First-principles data

PBEsol+DMFT run on PtRhW in Imm2 finished: computed electronic band gap = 0.0 eV
DFT-LDA run on CoGe2Ir in Pmn21 finished: density of electronic states g(E) within roughly 0.4 eV on either side of the Fermi level = 0.768 states/eV per atom
DFT-LDA run on Al3AsBi3Ga in P3m1 finished: enthalpy of formation = 0.0 eV atom⁻¹
r2SCAN meta-GGA run on SrBiAsO6 in P312, -1.2% biaxial strain in the (0001) plane finished: computed lowest direct bandgap = 2.533 eV
DFT (PBEsol) run on HfV2C3 in P-3m1 finished: C33 = 555.9 GPa, C44 = 235.4 GPa, intraband plasma frequency ω_p (isotropic average) = 3.834 eV, ω_p (basal plane) = 3.915 eV, c-axis Drude plasma frequency = 3.668 eV, ρ_0λ averaged over transport directions = 14.54 10⁻¹⁶ Ω m²
HSE06 hybrid DFT run on V3Zn in Cmmm finished: frequency of the lowest Γ-point optical mode (negative values denote imaginary frequencies) = 92.37 cm-1
DFT (PBEsol) run on Cu4Sn2Ti3 in P-62m finished: C33 = 189.3 GPa, C44 = 75.96 GPa, ν_VRH = 0.301, longitudinal sound speed in the polycrystalline material = 5.313 km/s, shear sound speed (polycrystalline) = 2.832 km/s, Debye temperature from elastic constants = 377.4 K
r²SCAN+D3(BJ) run on AsOF in Pna21 (remark: doubtful: two programs disagree under rVV10) finished: unit-cell parameter a = 5.962 Å, b = 7.776 Å
HSE06 hybrid DFT run on Zr6N in P-31m (remark: without LO-TO splitting) finished: highest Γ-point phonon frequency = 498 cm-1
HISS run on Al2RhTi in I4/mmm, at 4.5 GPa (remark: without LO-TO splitting) finished: highest Γ-point phonon frequency = 363 cm-1
DFT (PBEsol) run on Cu3S3SeV in R3m, -0.75% uniaxial strain along [11-20] finished: frequency of the lowest Γ-point optical mode (negative values denote imaginary frequencies) = 88.00 cm-1, mean electronic dielectric constant ε_∞ = 7.941, orientationally averaged refractive index in the long-wavelength limit = 2.818
BEEF-vdW run on ordered W0.75Mo0.25SO in Pm, -3% uniaxial strain along [100] finished: E_strain = 13.30 meV atom⁻¹, stress along the uniaxial loading direction (positive for tension) = -8.866 GPa